First-principles data

| crystal | space group | case | method | remark | result | experimental value |
|---|---|---|---|---|---|---|
| Cd3HgS2Se2 | Cm | - | Stillinger-Weber (force field) | without LO-TO splitting | maximum zone-center phonon frequency (no LO-TO splitting) 363 cm⁻¹ | - |
| L11 NiCu | R-3m | (11-20) slab, film thickness 7.5 Å | GGA-PBE | - | calculated band gap 0.00 eV | - |
| scheelite-type AgReO4 | - | (001) slab, film thickness 14.5 Å | MACE-MPA-0 (machine-learned potential) | - | E_surf 0.25 J/m^2 | - |
| KNaY4Cu2S8 | Amm2 | - | PBE0+D3(BJ) | - | calculated band gap 2.56 eV | - |
| t-ZrO2 | - | (101) slab, film thickness 11.8 Å | r²SCAN | - | mean nearest-neighbour (NN) spacing 2.067 Å; distance between the top and bottom atomic planes of the slab 10.52 Å; shortest interatomic distance 2.036 Å | - |
| RuNiAl2 | P4/mmm | Pd substituting for Ru, 12.5% Pd | GGA-PBEsol | - | N(E) within ~0.4 eV of E_F 0.323 states/eV per atom | - |
| GaAl | Cmmm | (100) surface, 14.2 Å film | GGA-PBEsol | - | mean nearest-neighbour (NN) spacing 2.856 Å; distance between the top and bottom atomic planes of the slab 12.34 Å; shortest interatomic distance 2.831 Å | - |
| ZrSn2S6 | - | two-dimensional (2D) nanosheet | LAK | - | EA 5.54 eV | - |
| MnBi2Se2Te2 | R-3m | two-dimensional (2D) nanosheet, 2-layer slab | PW91 | - | magnetic moment 0.71 μ_B/atom | - |
| In3AlAs4 | Pmm2 | neutral Al antisite on the In site (Al(In)) (site 1 of 2), 32-atom host supercell, chemical potentials taken from the elemental phases | GGA-PBE | - | formation enthalpy -0.41 eV | - |
| MgZn2O3 | I-4m2 | neutral missing O atom (v(O)) (next to 2 Mg and 2 Zn), 30-atom host supercell, chemical potentials taken from the elemental phases | SevenNet-0 (machine-learned potential) | - | formation enthalpy 5.44 eV | - |
| Bi2Sb4Te9 | C2/m | two-dimensional (2D) nanosheet, 1 ML | PBE+D3(BJ) | - | enthalpy of formation -0.07 eV/atom | - |
| ZrCoH3 | Cmcm | (010) slab, film thickness 5.1 Å | GGA-PBEsol | - | work function 4.89 eV | - |
| SrSO3 | P21/m | (010) slab, film thickness 15.7 Å | vdW-DF2 | - | EA 2.44 eV | - |
| PbSb2O6-type CaSb2O6 | - | (11-20) slab, film thickness 7.9 Å | MACE-MPA-0 (machine-learned potential) | - | E_surf 1.28 J/m^2 | - |
| Fe | I4/mmm | - | GGA-PBE | - | N(E) within ~0.4 eV of E_F 1.276 states/eV per atom; largest atomic spin magnetic moment 1.585 μB | Fe (γ, Fm-3m): ordered moment = 0.7 μB (for Fe, neutron diffraction) |